Computed values

1. WMn3B4 [Cmc21, No. 36]: r²SCAN B0 237 GPa
2. Sn2OIF [Ama2, No. 40]: r²SCAN B0 19 GPa
3. Na4Bi2O [P2/m, No. 10]: vdW-DF3-opt2 formation enthalpy -0.7 eV atom⁻¹
4. AuAlGeTe4 [I-4, No. 82]: r2SCAN with spin-orbit coupling Rashba-like share of the spin pattern at the bottom of the conduction band (r2SCAN meta-GGA) 0.00 %, fraction of the CBM spin texture along a single axis (r2SCAN) 50 %, overall uniaxial spin fraction at the conduction band minimum in r²SCAN 50 %, valley splitting at the valence band maximum (r2SCAN) 0.000 meV
5. CuAuAl2O4 [P-6m2]: r2SCAN+U formation enthalpy -2.3 eV atom⁻¹
6. LaTa7O19 (lanthanum heptatantalate) [P-6c2, No. 188]: r²SCAN total magnetic moment per atom 0.0 Bohr magnetons per atom
7. Mg3VO4 [I4/mmm], temperature: 300: r2SCAN+U four-phonon scattering fraction for heat-carrying modes at 300 K from the Boltzmann transport equation with r2SCAN+U 7.1 %, phonon mean free path at 50% cumulative lattice thermal conductivity at 300 K (BTE, r2SCAN+U) 91.5 nm
8. BaZnOS (barium zinc oxysulfide) [P63mc, No. 186]: r²SCAN B0 61 GPa